Simulation summary

## (101)-oriented α-cristobalite SiO2 with a single-silanol surface concentration of 4.9 × 10¹⁴ cm⁻², Co atom (in CoHO2; bonded to O, and to 2 O of the surface) of the adsorbed product of the step O-Co(C5H5)* + H2O2 → O-Co(OOH)* + CpH (earlier: CoCp2 binds at O-H and loses Cp as CpH), surface concentration Γ = 0.61 nm⁻²
r2SCAN ΔSCF on r2SCAN+rVV10 geometries results
remark: not checked against measurements; the product may have lower forms; about the mean of a spin-split line; functionals disagree widely; less sure for a transition metal in a compound
initial-state part of the Co 2p3/2 shift (relative to Co bonded to 7 C in gaseous CoCp(CO)2): 0.27 eV